DFT results

## ordered GeSe0.2S0.8 in C2/m, No. 12, mobile electrons
r2SCAN + spin-orbit coupling results
remark: The undoped crystal's own electrons and holes change the coefficient by 10 μV/K or more up to 10¹⁹ per cm³ at 300 K, up to 10¹⁹ at 600 K and up to 10²⁰ at 900 K, and the second set's often at heavier doping and lower temperature too. Those values, of which some even have their sign reversed, hang on the gap, and on giving electrons and holes the same relaxation time. r2SCAN usually makes a gap too narrow. HSE06 gives these bands a gap of 0.14 eV
peak relaxation-time-normalized power factor at 300 K with S at least 100 μV K⁻¹ in absolute value: 12 ×10¹⁰ W/(m K² s)
peak relaxation-time-normalized power factor at 600 K with S at least 100 μV K⁻¹ in absolute value: 51 ×10¹⁰ W/(m K² s)

## Ce(AsO4)F in Pnma, holes
HSE06 + spin-orbit coupling results
maximum power factor per unit relaxation time (PF/τ) at 300 K: 6.0 ×10¹⁰ W/(m K² s)
maximum power factor per unit relaxation time (PF/τ) at 600 K: 11 ×10¹⁰ W/(m K² s)
maximum power factor per unit relaxation time (PF/τ) at 900 K: 13 ×10¹⁰ W/(m K² s)

## GeBr2F10 in P21/c, holes
HSE06 + spin-orbit coupling results
remark: The holes are so heavy that they may hop rather than move in bands, which the calculation assumes
maximum power factor per unit relaxation time (PF/τ) at 300 K: 4.6 ×10¹⁰ W/(m K² s)
maximum power factor per unit relaxation time (PF/τ) at 600 K: 4.1 ×10¹⁰ W/(m K² s)
maximum power factor per unit relaxation time (PF/τ) at 900 K: 3.2 ×10¹⁰ W/(m K² s)

## AgP3S6 in P2/c, holes
r2SCAN + spin-orbit coupling results
maximum power factor per unit relaxation time (PF/τ) at 300 K: 15 ×10¹⁰ W/(m K² s)
maximum power factor per unit relaxation time (PF/τ) at 600 K: 25 ×10¹⁰ W/(m K² s)
maximum power factor per unit relaxation time (PF/τ) at 900 K: 27 ×10¹⁰ W/(m K² s)